Computed values

Calculations on P on O's site in HfZrO4 (space group P-1) (an ordered alloy, on the 2i site with 1 Hf + 2 Zr + 1 O neighbours at a mean 2.20 Å) with G0W0 from r²SCAN + r²SCAN relaxation energies (remark: the host's gap may be too narrow; not converged with the cell's size; not checked against measurements) yield a (+3/+1) level relative to the valence band maximum of 3.03 eV and a (+1/-1) level relative to the valence band maximum of 3.53 eV.
Calculations on the Ga-Ga pair (GaSi–GaSi) in diamond cubic Si (space group #227) (energetically preferred configuration in each charge state) with DD-r²SCAN yield a (0/-1) level relative to the valence band maximum of 0.44 eV, a shift per unit pressure of the (0/-1) defect level measured from the valence band edge, E_T − E_V of -14 meV/GPa and a rate of change with pressure of E_C − E_T for the (0/-1) level of -3 meV/GPa.
Calculations on Mn on B's site in h-BN (space group P63/mmc) with HSE06 (remark: less sure for a partly filled d or f shell; the host's gap may be too narrow; this method missed its lab check) yield a (+1/0) level relative to the valence band maximum of 1.81 eV, a (+1/0) level's depth below the conduction band minimum of 3.71 eV, a (0/-1) level relative to the valence band maximum of 3.31 eV and a (0/-1) level's depth below the conduction band minimum of 2.20 eV.
Calculations on O interstitial in amorphous In-Ga-O (In:Ga = 1:1) (at a site where it rests at charge 0 as a peroxide ion, with O bonded to Ga at 1.95 Å, and O bonded to Ga at 1.92 Å, Ga at 1.96 Å) with HSE06 (remark: a learned potential made the glass; not checked against measurements, and a related check on crystals missed; one site in one model) yield a (0/-2) level relative to the valence band maximum of 1.82 eV.
Calculations on the Ti interstitial (Tiᵢ) in 3R-MoS₂ (space group #160) with DD-RSH-CAM (remark: a lower state may be missing; a less sure level; may be too deep; less sure for a partly filled d or f shell; a charge may not be stable; this method missed its lab check) yield a (+2/+1) level relative to the valence band maximum of 0.98 eV, a (+2/+1) level's depth below the conduction band minimum of 0.41 eV, a (+1/0) level relative to the valence band maximum of 1.15 eV and a (+1/0) level's depth below the conduction band minimum of 0.23 eV.
With dielectric-dependent range-separated hybrid r²SCAN, we obtain for an adatom of O on free-standing monolayer SnO (remark: one charge is never the lowest in HSE06 (negative U); such values missed their lab check) a (+2/+1) level relative to the valence band maximum of 1.41 eV, a (+2/+1) level's depth below the conduction band minimum of 4.21 eV, a Fermi-level position of the +2/+1 charge-state transition, with the vacuum level as zero of -5.64 eV, a (+1/0) level relative to the valence band maximum of 1.40 eV, a (+1/0) level's depth below the conduction band minimum of 4.22 eV and a Fermi-level position of the +1/0 charge-state transition, with the vacuum level as zero of -5.65 eV.
Calculations on F on Se's site beside a vacancy of Se in the same plane in free-standing monolayer 2H-WSe2 with r²SCAN+rVV10 (remark: the same atoms are lower as another defect; such values missed their lab check) yield a (+1/0) level relative to the valence band maximum of 0.62 eV, a (+1/0) level's depth below the conduction band minimum of 1.08 eV, a Fermi-level position of the +1/0 charge-state transition, with the vacuum level as zero of -4.72 eV, a (0/-1) level relative to the valence band maximum of 1.51 eV, a (0/-1) level's depth below the conduction band minimum of 0.20 eV and a Fermi-level position of the 0/-1 charge-state transition, with the vacuum level as zero of -3.84 eV.
With DD-r²SCAN, we obtain for a P interstitial (Pᵢ) in ZB InP (energetically preferred configuration in each charge state) a (+1/0) level relative to the valence band maximum of 0.97 eV, a shift per unit pressure of the (+1/0) defect level measured from the valence band edge, E_T − E_V of 5 meV/GPa and a rate of change with pressure of E_C − E_T for the (+1/0) level of 83 meV/GPa.
With HSE06, we obtain for N on O's site next to interstitial H in monoclinic HfO2 (space group P21/c) (on the O site with 3 Hf neighbours at a mean 2.08 Å, net spin 1 μB at charge +1 and 0 μB at charge 0) (remark: one charge is never the lowest (negative U)) a (+1/0) level relative to the valence band maximum of 1.17 eV and a (+1/0) level's depth below the conduction band minimum of 4.55 eV.
With DD-RSH-CAM, we obtain for interstitial O in zinc-blende CdS (space group F-43m) (remark: a lower state may be missing; this method missed its lab check) a (+1/0) level relative to the valence band maximum of 1.08 eV and a (+1/0) level's depth below the conduction band minimum of 1.60 eV.
With r²SCAN+rVV10 + spin-orbit coupling, we obtain for As on Sn's site in free-standing monolayer 1T-SnS2 (remark: such values missed their lab check) a (+2/+1) level relative to the valence band maximum of -1.04 eV, a (+2/+1) level's depth below the conduction band minimum of 3.00 eV, a Fermi-level position of the +2/+1 charge-state transition, with the vacuum level as zero of -8.15 eV, a (+1/0) level relative to the valence band maximum of 0.52 eV, a (+1/0) level's depth below the conduction band minimum of 1.44 eV and a Fermi-level position of the +1/0 charge-state transition, with the vacuum level as zero of -6.59 eV.
Calculations on interstitial Ru in ferroelectric LiNbO3 (space group R3c) with HSE06 (remark: a lower state may be missing; less sure for a partly filled d or f shell; the host's gap is unsure; the guest may have taken a host atom's site; this method missed its lab check) yield a (+2/+1) level relative to the valence band maximum of 4.35 eV, a (+2/+1) level's depth below the conduction band minimum of 0.88 eV, a (+1/0) level relative to the valence band maximum of 4.62 eV and a (+1/0) level's depth below the conduction band minimum of 0.61 eV.
Calculations on Nb_Mo–H_ad complex in free-standing monolayer 2H-MoTe₂ with HSE06 (remark: the same atoms are lower as another defect; such values missed their lab check) yield a (+1/0) level relative to the valence band maximum of -0.14 eV, a (+1/0) level's depth below the conduction band minimum of 1.71 eV and a Fermi-level position of the +1/0 charge-state transition, with the vacuum level as zero of -5.35 eV.
Calculations on the C interstitial (Cᵢ) in hexagonal InN with r²SCAN with HSE06 band edges + a hydrogenic model with r²SCAN's band mass (remark: an unsure finite-size correction; a lower state may be missing; this method missed its lab check) yield a (+1/0) level relative to the valence band maximum of 0.67 eV and a (+1/0) level's depth below the conduction band minimum of 0.01 eV.
With DD-r²SCAN, we obtain for an Os dopant on a Si site (OsSi) in alpha-quartz SiO₂ (total spin moment of 2 μB in the +2 charge state and 1 μB in the +1 charge state) (remark: the spin is unsure) a (+2/+1) level relative to the valence band maximum of 2.29 eV and a (+2/+1) level's depth below the conduction band minimum of 8.29 eV.
With HSE06, we obtain for Se at a substitutional site (SeGe) in α-Ge (total spin moment of 1 μB in the +1 charge state and 0 μB in the 0 charge state) a (+1/0) level relative to the valence band maximum of 0.58 eV and a (+1/0) level's depth below the conduction band minimum of 0.21 eV. In the lab, Ge (Fd-3m) shows a defect level below the conduction band of 0.28 eV (for Se, 300 K, donor).